Computed values

At the ωB97X-D3(BJ) level, gaseous S(OH)2⁻ (doublet, anion of: dihydroxosulfur) (remark: the ion is at best metastable) shows a ZPE of 0.703 eV, a lowest harmonic wavenumber ν̃_min of 181 1/cm and a highest harmonic vibrational frequency of 3860 1/cm.
At the ωB97X-D3(BJ) level, gaseous [TaF5]2 (name: tantalum pentafluoride dimer) shows a ZPE of 0.656 eV.
According to ωB97X-D3(BJ), gaseous Ir(SiH3)(CO)⁺ (doublet, rearranged, cation of: carbonyl(silyl)iridium) has a ZPE of 0.900 eV, a lowest harmonic wavenumber ν̃_min of 104 1/cm and a highest harmonic vibrational frequency of 2292 1/cm.
According to ωB97X-D3(BJ), gaseous SnI3⁻ (singlet, anion of: tin triiodide) has a ZPE of 0.043 eV.
According to ωB97X-D3(BJ), gaseous Rh(MeCp)(CO)⁺ (doublet, cation of: carbonyl(methylcyclopentadienyl)rhodium) has a ZPE of 3.287 eV.
At the ωB97X-D3(BJ) level, gaseous InH2(NMe3)⁺ (singlet, cation of: dihydrido(trimethylamine)indium) shows a ZPE of 3.713 eV.
At the ωB97X-D3(BJ) level, gaseous CBr2I (name: dibromoiodomethyl radical) shows a ZPE of 0.148 eV.
At the ωB97X-D3(BJ) level, gaseous NbF5(OH2) (name: aquapentafluoroniobium) shows a ZPE of 1.006 eV.
At the ωB97X-D3(BJ) level, gaseous TeO2Br2 (name: dibromodioxotellurium) shows a ZPE of 0.204 eV, a lowest harmonic wavenumber ν̃_min of 87 1/cm and a highest harmonic vibrational frequency of 938 1/cm.
According to ωB97X-D3(BJ), gaseous S(NH2)2⁺ (doublet, cation of: diamidosulfur) has a ZPE of 1.444 eV, a lowest harmonic wavenumber ν̃_min of 99 1/cm and a highest harmonic vibrational frequency of 3660 1/cm.
According to ωB97X-D3(BJ), gaseous NbCl2⁺ (triplet, cation of: niobium dichloride) has a ZPE of 0.066 eV.
According to ωB97X-D3(BJ), gaseous Zn(OtBu)2⁺ (doublet, cation of: bis(tert-butoxo)zinc) has a ZPE of 6.807 eV.
At the ωB97X-D3(BJ) level, gaseous Mo(OH) (name: hydroxomolybdenum) shows a ZPE of 0.321 eV.
According to ωB97X-D3(BJ), gaseous Ge(vinyl)⁺ (singlet, cation of: vinylgermanium) has a ZPE of 1.112 eV, a lowest harmonic wavenumber ν̃_min of 149 1/cm and a highest harmonic vibrational frequency of 3258 1/cm.
According to ωB97X-D3(BJ), gaseous ZrCl4(NCMe)⁺ (doublet, cation of: (acetonitrile)tetrachlorozirconium) has a ZPE of 1.424 eV.
At the ωB97X-D3(BJ) level, gaseous TaH2F2⁻ (singlet, anion of: difluorodihydridotantalum) (remark: a ground state's spin is unsure) shows a ZPE of 0.418 eV, a lowest harmonic wavenumber ν̃_min of 127 1/cm and a highest harmonic vibrational frequency of 1723 1/cm.
At the ωB97X-D3(BJ) level, gaseous SiH2F2⁺ (doublet, cation of: difluorosilane) shows a ZPE of 0.473 eV, a lowest harmonic wavenumber ν̃_min of 277 1/cm and a highest harmonic vibrational frequency of 2308 1/cm.
According to ωB97X-D3(BJ), gaseous AuMe(PF3) (name: methyl(trifluorophosphine)gold) has a ZPE of 1.268 eV.
At the ωB97X-D3(BJ) level, gaseous Al(iPr)2 (name: diisopropylaluminium) shows a ZPE of 5.069 eV.
According to ωB97X-D3(BJ), gaseous GeH2(iPr)⁻ (singlet, anion of: dihydrido(isopropyl)germanium) has a ZPE of 2.882 eV.
At the ωB97X-D3(BJ) level, gaseous SiMe3(CH2Ph)⁺ (doublet, cation of: (benzyl)trimethylsilane) shows a ZPE of 6.285 eV.
At the ωB97X-D3(BJ) level, gaseous ZrF(OH)⁻ (doublet, anion of: fluoro(hydroxo)zirconium) shows a ZPE of 0.363 eV.
According to ωB97X-D3(BJ), gaseous ZnCl2(PH3) (name: dichloro(phosphine)zinc) has a ZPE of 0.795 eV, a lowest harmonic wavenumber ν̃_min of 38 1/cm and a highest harmonic vibrational frequency of 2534 1/cm.
At the ωB97X-D3(BJ) level, gaseous RhCp(C2H4)(CO)⁺ (doublet, cation of: carbonyl(cyclopentadienyl)(ethylene)rhodium) shows a ZPE of 4.040 eV.